First-principles data

hydroxylated α-Al2O3(0001) (15.3 bridging OH/nm²), gain peak (mostly the C-H stretch of CH bonded to two C and Ru) in the infrared difference spectrum (after less before, reacting groups only, field normal to the surface, 20 cm-1 line width) of the step O-H* + Ru(EtCp)2 → O-Ru(EtCp)* + EtCpH, 1.4 nm² cell; r2SCAN+rVV10 (remark: not checked against measurements; the product may have lower forms); gain in integrated IR intensity per cell, taken as that of one line of matching height 2.8 km/mol
amorphous Ga-Zn oxide (Ga:Zn = 1:2), H atom (of a hydroxyl; nearest O at 0.974 and 1.77 Å; its O has Zn at 1.94 Å (which has 4 O), Zn at 2.11 Å (4 O)) at interstitial H (charge -1; as a hydroxyl; nearest metals Zn at 2.4 Å, Ga at 2.6 Å, Zn at 2.6 Å, Ga at 2.6 Å and Zn at 3.0 Å); HSE06 on r2SCAN geometries (remark: such values missed their lab check, which had only other elements; a learned potential made the glass; metals trap two of the electrons, and in HSE06 such forms are almost never as stable as charge +1); ²H quadrupole coupling constant C_Q 0.261 MHz; electric field gradient asymmetry parameter 0.05
titanium monosilicide (Pnma), Ni_i diffusion, axes b < c < a; optB86b-vdW on r2SCAN geometries (remark: not checked against measurements); diffusion barrier along [010] 1.95 eV; migration barrier in all three dimensions 2.17 eV; highest saddle-point energy along the Ni diffusion path relative to bulk Ni 3.31 eV
stibnite Sb2S3 (Pnma), Ca on Sb's site, on the 4c site with 6 S neighbours at a mean 2.84 Å, with the pure elements as reservoirs; rev-vdW-DF2 with HSE06 band edges (remark: a lower state may be missing; not checked against measurements); defect formation enthalpy with the Fermi energy at midgap -3.70 eV; favoured charge state with the Fermi energy at the middle of the band gap -1 e